Calculated properties

Calculations on the (001) surface of Cu3Zn2 (space group Immm) (20.0 Å film) with PBEsol yield an E_vac − E_F of 4.50 eV.
With WC, we obtain for the (110) surface of Ti2PtAu (space group P4/mmm) (4.0 Å film) an E_vac − E_F of 3.76 eV.
Experimentally, Co (fcc, Fm-3m) has a work function of 5 eV. Calculations on the (001) surface of Co (space group Fm-3m) (8.7 Å film) with revPBE yield an E_vac − E_F of 4.17 eV.
With PBE+D3(BJ), we obtain for a 2D form of CuGaI4 (space group C2/m) (number of layers: 1) an E_vac − E_F of 4.96 eV.
Calculations on a (11-20) film of WTiC2 (about 8 Å thick ({110} on the underlying cubic axes)) with PBEsol yield an E_vac − E_F of 4.20 eV.
Calculations on TiCuAl3(11-20) surface (space group P3m1) (t_film = 4.2 Å) with PBEsol yield an E_vac − E_F of 4.18 eV.
With LDA, we obtain for AlNbN2(11-20) surface (space group R-3m) (t_film = 7.2 Å) an E_vac − E_F of 3.83 eV.
Calculations on CoPtSi2(1 0 0) surface (space group Pmn2_1) (t_film = 6.8 Å) with PBEsol yield an E_vac − E_F of 4.87 eV.
Calculations on a slab model of the (110) surface of GaSb (gallium(III) antimonide) (~13 Å thick, outermost Sb replaced by N) with PBE yield an E_vac − E_F of 4.75 eV.
With PBE, we obtain for Ta2V3CN4(1 1 0) surface (space group I4/mmm) (t_film = 8.4 Å) an E_vac − E_F of 3.17 eV.
Calculations on TaSiAs(1 0 0) surface (space group P4/nmm) (t_film = 5.3 Å) with PBE yield an E_vac − E_F of 4.68 eV.
When Al (Fm-3m) is measured, the work function is 4.08 eV (approximate, electrode metal). With PBEsol, we obtain for the (10-10) surface of dhcp Al (space group P63/mmc) (9.9 Å film) an E_vac − E_F of 3.94 eV.
With PBE, we obtain for orthorhombic nickel monogermanide(0 0 1) surface (t_film = 5.8 Å) an E_vac − E_F of 4.36 eV.
Calculations on the (11-20) surface of CdSnPAs (space group R3m) (6.4 Å film) with optB88-vdW yield an E_vac − E_F of 5.09 eV.
With vdW-DF2, we obtain for a 2D form of BiCrS2Br2 (space group Pmm2) (number of layers: 1) (remark: doubtful) an E_vac − E_F of 6.43 eV.
Calculations on the (1 1 0) face of RhO2 (rhodium(IV) oxide) (space group P4_2/mnm) (t_film = 9.5 Å) with optB88-vdW yield an E_vac − E_F of 6.80 eV.